rev-vdW-DF2//r2SCAN+rVV10 predicts that the reaction Br(g) → Br(surface) on Br-covered Cu(100) at a coverage of 11.8 Br atoms/nm², starting from the clean surface (lateral cell area of 1.01 nm²) (remark: r2SCAN+rVV10 missed its lab check; a rebuilt layer, which a real surface needn't reach) has a mean reaction energy (from zero up to this coverage) of -2.60 eV.
a collision-limit estimate on PBE0-D3(BJ) gives the gas-phase reaction Ta(NH2)5 → Ta(NH2)4 + NH2 (remark: not checked against measurements) a log10 of an upper bound on the high-pressure rate constant in s⁻¹ (200 °C) of -18.6, a log10 of an upper bound on the high-pressure rate constant in s⁻¹ (300 °C) of -12.2 and a log10 of an upper bound on the high-pressure rate constant in s⁻¹ (400 °C) of -7.7.
ωB97M-V//ωB97X-D3(BJ) predicts that the gas-phase dissociative ionization e⁻ + Ge(O)H2 → Ge(O)H + H⁺ + 2 e⁻ (remark: not checked against measurements) has a thermochemical threshold energy at 0 K of 16.32 eV.
a collision-limit estimate on r2SCAN-D4//PBE0-D3(BJ) predicts that the gas-phase reaction GeMe3Cl → GeMe2Cl + Me (remark: not checked against measurements) has a log10 of an upper bound on the high-pressure rate constant in s⁻¹ (200 °C) of -15.1, a log10 of an upper bound on the high-pressure rate constant in s⁻¹ (300 °C) of -9.2 and a log10 of an upper bound on the high-pressure rate constant in s⁻¹ (400 °C) of -5.0.
ωB97M-V//ωB97X-D3(BJ) gives gaseous SiCl4(PMe3) (name: tetrachloro(trimethylphosphine)silicon) a root-mean-square radius of the extra electron's orbital in the relaxed anion of 2.3 Å.
DFT-r2SCAN predicts that an interstitial Cd atom in organosilicate glass (SiCOH) with 25% CH2 bridges (q = 0 e, averaged over the simulation cells) (remark: the glass is a bond-switching model) has a Bader charge of Cd (at the start of migration) of 0.08 e, a net spin moment (at the start of migration) of 0 μB, a distance from Cd to its nearest atom (at the start of migration) of 3.26 Å and a strain energy of the glass (at the start of migration) of 0.00 eV.
HSE06 ΔSCF on r2SCAN geometries gives the Bi_Si-Ga_Si complex in c-silicon (charge 0, atom: Si with 3 Si at 2.34 Å and 1 Ga at 2.36 Å, 2.4 Å from the defect) (remark: such values missed their lab check; one k-point can split like atoms by about 0.3 eV; the frozen core may make Si's shifts 10 to 20% too large) a core-level Si 2p binding-energy shift (relative to the perfect crystal) of -0.38 eV.
harmonic transition-state theory on rev-vdW-DF2 gives the Sc(CH3)Cl2* + H* → ScCl2* + CH4* step on the (111) surface of Al3Sc with mixed Al/Sc termination (remark: this method missed its lab check on barriers; the saddle is only one stage's, and another may be higher; DFT didn't follow the whole path) a log10 of the forward rate constant in s⁻¹ (200 °C, per site at unit coverages) of 5.0, a log10 of the forward rate constant in s⁻¹ (300 °C, per site at unit coverages) of 6.5, a log10 of the forward rate constant in s⁻¹ (400 °C, per site at unit coverages) of 7.5 and a log10 of the backward rate constant in s⁻¹ (300 °C, per site at unit coverages) of 6.0.
harmonic transition-state theory on RPBE//rev-vdW-DF2 gives the decomposition of surface-bound CH2CO to surface-bound CHCO and hydrogen adatom on Rh(111) a log10 of the forward rate constant in s⁻¹ (200 °C) of 10.6, a log10 of the forward rate constant in s⁻¹ (300 °C) of 11.2, a log10 of the forward rate constant in s⁻¹ (400 °C) of 11.6, a log10 of the backward rate constant in s⁻¹ (300 °C, per site at unit coverages) of 7.2 and a log10 of the reaction probability per collision from the gas (300 °C) of -0.3.
r2SCAN-D4//ωB97X-D3(BJ) predicts that the loss of O⁻ from OsOF3 on gas-phase electron attachment to leave neutral OsF3 (remark: not checked against measurements) has a thermochemical threshold energy at 0 K of 4.29 eV.
scalar-relativistic PBE0 predicts that an isolated pair of neutral V and La atoms (lowest electronic state found, spin-unrestricted) (remark: unlike r2SCAN's) has a net number of unpaired spins (1.3 Å apart) of 2, a net number of unpaired spins (1.4 Å apart) of 2, a net number of unpaired spins (1.5 Å apart) of 2, a net number of unpaired spins (1.6 Å apart) of 2 and a net number of unpaired spins (1.8 Å apart) of 2.
rev-vdW-DF2//r2SCAN+rVV10 gives bis(tert-butylimido)bis(dimethylamido)molybdenum adsorbed on a full inhibitor layer of ethanol (bound by EtOH → C2H5O* + ½ H2; 6.7 per nm²) on pristine TiN(100) (lateral cell area: 1.78 nm²) (remark: not checked against measurements) a molecular adsorption energy (negative if bound) of -0.56 eV.
DD-r2SCAN predicts that the B_Ga-V_As complex in cubic gallium(III) arsenide (charge-state-specific ground-state geometry) has a relaxation volume (charge +1, Fermi level at the valence band top) of -23.2 Å³, a relaxation volume (charge +1, Fermi level at the conduction band bottom) of -5.0 Å³, a slope of the formation energy with tensile biaxial strain in the (001) plane (charge +1, Fermi level at the valence band top, minimum over orientations) of 97 meV/%, a slope of the formation energy with tensile biaxial strain in the (001) plane (charge +1, Fermi level at the valence band top, maximum over orientations) of 180 meV/%, a slope of the formation energy with tensile strain under uniaxial stress along [110] (charge +1, Fermi level at the valence band top, minimum over orientations) of 6 meV/% and a slope of the formation energy with tensile strain under uniaxial stress along [110] (charge +1, Fermi level at the valence band top, maximum over orientations) of 171 meV/%.
HSE06 on r2SCAN+rVV10 geometries predicts that Pca2₁ ZrO2 with 6.25% Y on cation sites, compensated by vacancies on 1.56% of O sites (-3% biaxial strain relative to the polar phase's (001) plane, lowest-energy orientation for this phase, one Zr30Y2O63 SQS cell) (remark: not checked against measurements) has an energy relative to the polar Pca21 film of -55.7 meV per formula unit.
DFT-r2SCAN predicts that H_i in zinc-blende SiGe (ordered alloy phase, net charge -1) (remark: such values missed their lab check; one k-point can split like atoms by about 0.3 eV) has an initial-state Ge 2p binding-energy shift from the perfect crystal (mean over 3 atoms 2.7 Å from the defect's centre) of -0.50 eV, an initial-state Ge 2p binding-energy shift from the perfect crystal (mean over 3 atoms 3.0 Å from the defect's centre) of -0.23 eV and an initial-state Ge 2p binding-energy shift from the perfect crystal (one atom 4.2 Å from the defect's centre) of -0.61 eV.
CCSD(T)//ωB97X-D3(BJ) gives gaseous LaCp (name: (cyclopentadienyl)lanthanum) (remark: not checked against measurements; a ground state's spin is unsure; not a one-electron transition, so may not be a spectrum's first strong band) a vertical ionization energy of 4.96 eV.
r2SCAN on r2SCAN+rVV10 geometries predicts that an m-Hf0.5Zr0.5O2 (-111) slab in vacuum (P21/c, 2 cation layers) (alternating Hf and Zr planes, 4 H2O adsorbed per 44 Å² cell on each surface) (remark: the same calculation in r2SCAN+rVV10 missed its lab check) has a surface energy (mean of both faces, relative to the crystal and free H2O at 0 K) of -0.4 J/m² and an energy change from the bare film (per H2O taken up, negative if favorable) of -1.087 eV.
r2SCAN on HSE06 geometries predicts that the V_O-V_Si complex in hafnon (hafnium orthosilicate) (charge -1, spin 1/2, about C1 symmetry, nucleus: Hf with 8 O at 1.92 to 2.37 Å, 4.48 Å from the atom with the most spin) (remark: this charge is never the stable one) has a net spin on the atom (in its Voronoi cell) of 0.003 electrons.
DFT-r2SCAN gives Ca_Al in α-aluminium oxide (R-3c) (defect charge of -1) a distance from Ca to O (the 3 nearest O) of 2.07 Å, a stretching force constant between Ca and O (the 3 nearest O) of 12.0 eV/Å², a distance from Ca to O (the 4th to 6th nearest O) of 2.29 Å and a stretching force constant between Ca and O (the 4th to 6th nearest O) of 3.5 eV/Å².
DFT-HSE06 gives Co_i in 2H-tungsten disulphide (P63/mmc) (Δμi = 0 for all elements, relative to the elemental phases) (remark: a lower state may be missing; a hybrid suits this metal reservoir poorly; not checked against measurements) a formation energy with Fermi level in mid gap of 1.28 eV, a most stable charge with Fermi level in mid gap of 1 e, a formation energy with Fermi level at valence band top (charge +1) of 0.48 eV, a formation energy with Fermi level at valence band top (charge 0) of 1.56 eV and a formation energy with Fermi level at valence band top (charge -1) of 2.97 eV.
rev-vdW-DF2//r2SCAN+rVV10 gives the reaction N-H* + N-AlCl2* → (N)2AlCl* + HCl (later ligand exchange; following N-H* + AlCl3 → N-AlCl2* + HCl; the grafted Al is bonded to one N and two NH2 of the surface) on AlN(10-10) surface terminated by one NH2 per top-layer Al and one H per top-layer N (0.93 nm² slab cell) (remark: not checked against measurements) a reaction energy (to the separated products, at the best site found) of 2.42 eV.
r2SCAN with HSE06 band edges predicts that interstitial Ti in HfO2 (Pca21) (remark: a lower state may be missing; less sure for a partly filled d or f shell; an unsure finite-size correction; the host's gap may be too narrow) has a transition level above valence band (+4/+3) of 2.71 eV and a transition level below conduction band (+4/+3) of 3.37 eV.
DFT-HSE06 predicts that hydrogen ad-atom on a free-standing GaS sheet one layer thick (remark: the same atoms are lower as another defect; such values missed their lab check) has a transition level above valence band (+1/-1) of 2.10 eV, a transition level below conduction band (+1/-1) of 1.14 eV and a transition level relative to the vacuum level (+1/-1) of -4.68 eV.
transition-state theory on rev-vdW-DF2//r2SCAN+rVV10 (no better than guessing on published processes) gives the initial uptake of dichlorobis(cyclopentadienyl)hafnium with no inhibitor on bare W(110) versus amorphous Si3N4 with 4.3 NH2 and 4.3 NH per nm² (under 10 Pa of precursor) (remark: this method missed its lab check on sticking probabilities; first steps on ideal surfaces, not a film's selectivity; one patch of a glass that a learned potential made; the reference surface relaxed to a lower form; the slab has a lower form; this approach missed its lab check on selectivity; uptake on W(110) may be too high) a log10 of the uptake rate on W(110) over that on Si3N4 (150 °C) of 8.1, a log10 of the uptake rate on W(110) over that on Si3N4 (250 °C) of 7.3 and a log10 of the uptake rate on W(110) over that on Si3N4 (350 °C) of 7.0.
r2SCAN+rVV10 predicts that single Mo atom on freestanding monolayer h-BN with a tetravacancy (one N and its three nearest neighbours missing) (adsorption geometry, 68-atom sheet under periodic boundary conditions) has a highest filled level relative to the vacuum (on the atom's side) of -5.74 eV and a lowest empty level relative to the vacuum (on the atom's side) of -5.01 eV.
DFT-r2SCAN gives an O atom (bonded to 1 In, 1 Ga and 2 Zn; 3.45 Å from the defect) at an O vacancy (charge +2; the missing O was bonded to 1 In, 1 Ga and 1 Zn; nearest metals In at 2.1 Å, Zn at 2.2 Å, Ga at 2.4 Å, Zn at 2.9 Å and Zn at 3.0 Å) in InGaZnO4 in the amorphous state (remark: such values missed their lab check; a learned potential made the glass; the sign means little, as η is near 1) a quadrupole coupling C_Q of ¹⁷O of 1.00 MHz and a field-gradient asymmetry η of 0.99.
DFT-r2SCAN predicts that a Zn atom (with a share of the trapped electrons; neighbours O at 1.96, 2.00 and 2.15 Å; nearest metal Zn at 2.60 Å; 1.76 Å from the defect) at an O vacancy holding one H (charge -1; as H on metal; the missing O was bonded to 1 In and 3 Zn; nearest metals Zn at 1.5 Å, Zn at 1.8 Å, In at 2.0 Å, Zn at 2.5 Å and Zn at 3.1 Å) in amorphous In-Zn mixed oxide with a molar In-to-Zn ratio of 1:3 (remark: a learned potential made the glass; it may ionize in a larger cell; metals trap two of the electrons, and in HSE06 such forms are almost never as stable as charge +1) has a gain of s electrons in the atom's sphere (relative to the same atom without the defect) of 0.09.
r2SCAN+rVV10 gives Co_2/TaC(100) (clean surface) (most stable configuration found, no reaction with the surface) (remark: this method missed its lab check; its magnetic state differs between methods; the reference is hcp Co, though this method puts fcc lower) an energy per atom relative to the bulk metal of 1.29 eV.
r2SCAN+rVV10//rev-vdW-DF2 gives the CH2CHCHCO/Ir(211) adsorption system (remark: the same calculation in rev-vdW-DF2 missed its lab check) an adsorption energy (negative if bound) of -3.93 eV and a formation energy (against CH4(g), H2O(g) and H2(g)) of 3.25 eV.
rev-vdW-DF2 predicts that the reaction SiH2Cl2* → SiH2Cl* + Cl* on W(110) (remark: this method missed its lab check; it probably has a faster way to split) has an activation barrier from the adsorbed reactant of 0.03 eV and an energy of the transition state relative to the gas-phase reactant of -2.71 eV.
LAK on r2SCAN geometries gives an In atom (bonded to 5 O; to 6 O without the defect; 3.64 Å from the defect) at interstitial H (charge -1; as H on metal; nearest metals In at 1.8 Å, In at 2.1 Å, Zn at 2.5 Å, Ga at 2.5 Å and Zn at 3.2 Å) in a-InGaZnO (In:Ga:Zn = 4:2:3) (remark: such values missed their lab check, which had only other elements; a learned potential made the glass; usually not the lowest form at this charge) a quadrupole coupling C_Q of ¹¹⁵In of 208 MHz.
r2SCAN+rVV10 gives 5L-MoS2 in the AbA/BaB/AcA/CbC/BcB stacking configuration (site letters run upward through the stack, cations lowercase and anions uppercase) (remark: not checked against measurements) a mean electrostatic potential at layer 2's atoms minus layer 1's (from the bottom) of 7.7 mV, an electron transfer upward from layer 1 to layer 2 of -0.10 ×10¹² cm⁻², a mean electrostatic potential at layer 3's atoms minus layer 2's (from the bottom) of -55.3 mV, an electron transfer upward from layer 2 to layer 3 of 1.77 ×10¹² cm⁻², a mean electrostatic potential at layer 4's atoms minus layer 3's (from the bottom) of -57.1 mV and an electron transfer upward from layer 3 to layer 4 of 1.78 ×10¹² cm⁻².